RuCo2IrSi8 (Cmmm); DFT-PBEsol; formation energy: -0.51 eV/atom
YVS6 (Pm, monoclinic); rVV10 (remark: doubtful: it includes the strain energy of another functional's geometry); formation energy: -0.99 eV/atom
IrCoGeSi (P2_1, monoclinic); DFT (LDA) (remark: doubtful: it includes the strain energy of another functional's geometry); formation energy: -0.42 eV/atom
InAlCTe (R3m, rhombohedral); revTPSS (remark: doubtful: it includes the strain energy of another functional's geometry); formation energy: 0.23 eV/atom
Ta2NbVSe16 (I422, tetragonal); DFT-PBEsol; formation energy: -0.53 eV/atom
Sb2POCl (P4/nmm, tetragonal); DFT-PBEsol; formation energy: -0.63 eV/atom
Pt2GeSi (Pmn21); rSCAN (remark: doubtful: it includes the strain energy of another functional's geometry); formation energy: -0.54 eV/atom
wurtzite CdTe (P6_3mc, hexagonal); DFT (LDA) (remark: doubtful: it includes the strain energy of another functional's geometry); formation energy: -0.37 eV/atom; vs measured: CdTe (F-43m): formation enthalpy -23 kcal/mol